DFT results

r2SCAN predicts that CuF3 (P6_322, No. 182) has a root-mean-square displacement of copper along the c axis at 298 K of 0.062 Å, a square root of the mean-square displacement (MSD) of Cu along an axis normal to c at 298 K of 0.067 Å, a root-mean-square displacement of fluorine along the c axis at 298 K of 0.091 Å and a square root of the mean-square displacement (MSD) of F along an axis normal to c at 298 K of 0.089 Å.

r2SCAN predicts that BaRhTeO6 (P312) has a root-mean-square displacement of oxygen along the c axis at 298 K of 0.100 Å and a square root of the mean-square displacement (MSD) of O along an axis normal to c at 298 K of 0.093 Å.